Calculated properties

Task: estimate the HSE06 result for triclinic HgGaAlTeSe3 (space group P1).
Answer: computed band gap 1.98 eV

Q: What does PBEsol give for BaRh2GeAs (space group I4mm) (+3% biaxial strain in the (001) plane, other dimensions held)?
A: The computed band gap is 0.00 eV.

Q: What does PBEsol give for orthorhombic magnesium tin selenide (MgSn3Se4) (space group Cmmm)?
A: The energy of formation is -0.61 eV per atom.

Task: estimate the PBEsol result for cubic NbMn4Mg intermetallic (space group F-43m).
Answer: elastic constant C44 69.55 GPa, largest spin moment on one atom 0.409 μB, Poisson's ratio (Hill average) 0.358, longitudinal speed of sound in a polycrystal 6.384 km/s, transverse speed of sound in a polycrystal 3.005 km/s and elastic Debye temperature 432.6 K

Q: What does r2SCAN give for Ti2SiGeO8 (space group I-4m2) (on the lattice of Sn2SiGeO8) (remark: without LO-TO splitting)?
A: The top optical phonon is 874 cm⁻¹.

Q: What does mTASK give for rhombohedral barium lanthanum ruthenium oxide (Ba2LaRuO6) (space group R-3) (+1% strain applied along the [11-20] axis) (remark: not the ground state)?
A: The net moment is 0.30 μB per atom.

Task: estimate the HISS+SOC result for AlB2-type ZrB2 (space group P6/mmm).
Answer: density of states within about 0.4 eV of the Fermi level 0.090 states/eV per atom

Q: What does rVV10 give for MgNbVO2F8 (space group Cm) (+2.4% uniaxial strain along [100])?
A: The computed smallest direct gap is 2.607 eV.

Q: What does PBEsol give for monoclinic lead cadmium sulfide (Pb3CdS4) (space group C2/m) (remark: without LO-TO splitting)?
A: The top optical phonon is 246 cm⁻¹.

Task: estimate the r2SCAN result for monoclinic silver gold gallium selenide (AgAuGa2Se4) (space group P2/m).
Answer: mean distance from Au to its 2 nearest neighbours 2.424 Å and mean distance from Ag to its 2 nearest neighbours 2.495 Å

Task: estimate the PBEsol result for tetragonal Mn5Al intermetallic (space group P4/mmm).
Answer: transverse speed of sound in a polycrystal 3.618 km/s and elastic Debye temperature 542.1 K

Q: What does r2SCAN+SOC give for Pd3PtIn4 (space group Pm) (remark: doubtful: it includes the strain energy of another functional's geometry)?
A: The energy of formation is -0.55 eV per atom.

Task: estimate the PBEsol result for tetragonal Mg4CuGa intermetallic (space group I422) ((100) biaxial strain, ε = +3%).
Answer: density of states within about 0.2 eV of the Fermi level 0.353 states/eV per atom, energy relative to the unstrained cell 4.791 meV/atom and mean in-plane stress, positive in tension 1.565 GPa

Q: What does HSE06 give for tetragonal dysprosium platinum bismuth antimonide (Dy2Pt2BiSb) (space group P-4m2)?
A: The net moment is 1.64 μB per atom.

Q: What does PBEsol give for monoclinic Cu2CdSiSSe3 (space group Cm)?
A: The hole mass (harmonic mean over directions) is 0.259 m_e, the shear modulus (Hill average) is 26.75 GPa, the Young's modulus (Hill average) is 71.55 GPa, the highest zone-centre vibration of the computed cell is 454.5 cm⁻¹, the Poisson's ratio (Hill average) is 0.338 and the longitudinal speed of sound in a polycrystal is 4.539 km/s.

Task: estimate the PBEsol result for tetragonal yttrium gold germanide (YAu2Ge2) (space group I4/mmm) (at 6 gigapascals).
Answer: volume 18.4 Å³ per atom

Task: estimate the PBEsol result for cubic TaMnCoAl intermetallic (space group F-43m).
Answer: lowest optical phonon at the zone centre (negative if imaginary) 205.0 cm⁻¹, mean lattice thermal conductivity at 300 K 22.46 W/(m K) and mean lattice thermal conductivity at 300 K with a single isotope of each element 22.46 W/(m K)

Task: estimate the LDA result for rhombohedral aluminum hafnium nitride (Al2HfN2) (space group R-3m) (at the lattice parameters of Sc2HfN2).
Answer: density of states within about 0.2 eV of the Fermi level 0.259 states/eV per atom

Task: estimate the rVV10 result for monoclinic BiSb3S4Te2 (space group Cm).
Answer: density 5.610 g/cm³, mean distance to the nearest neighbour 2.847 Å, lattice constant a 19.21 Å, lattice constant b 4.136 Å, lattice constant c 7.190 Å and β of the conventional cell 97.17 °

Task: estimate the LDA result for monoclinic cesium rubidium thallium chloride (CsRb2TlCl4) (space group P2/m).
Answer: energy of formation -2.03 eV per atom

Task: estimate the PBEsol result for Pb2CdS2Se (space group Cm) (+2% biaxial strain in the (001) plane) (remark: without LO-TO splitting).
Answer: top optical phonon 247 cm⁻¹

Task: estimate the Stillinger-Weber (force field) result for rhombohedral cadmium zinc telluride (Cd2Zn5Te7) (space group R3m).
Answer: lowest optical phonon at the zone centre (negative if imaginary) 21.63 cm⁻¹

Q: What does AK13 give for rhombohedral magnesium gallium hafnium oxide (MgGa2HfO6) (space group R3)?
A: The mean electronic relative permittivity is 3.705, the long-wavelength refractive index (mean over directions) is 1.925 and the birefringence (extraordinary less ordinary index) is -0.043.

Q: What does MACE-MPA-0 (machine-learned potential) give for orthorhombic ScNi4Pb intermetallic (space group Cmmm)?
A: The volume is 15.3 Å³ per atom.